r2SCAN+rVV10 run on clean C54 TiSi2(001) surface, W atom (in Cl3W; bonded to 3 Cl, and to 2 Si and 2 Ti of the surface) of reacted WCl6 (split into Cl3W (on Si and Ti) and 3 × Cl (on Ti)), at a coverage of 0.64/nm² (remark: the thin slab distorts; the surface is metastable, as it has a lower form; other products may be lower) finished: shortest bond length W-Cl = 2.32 Å, longest bond length W-Cl = 2.40 Å, shortest bond length W-Si (to the surface) = 2.35 Å, longest bond length W-Si (to the surface) = 2.45 Å, shortest bond length W-Ti (to the surface) = 2.96 Å, longest bond length W-Ti (to the surface) = 3.05 Å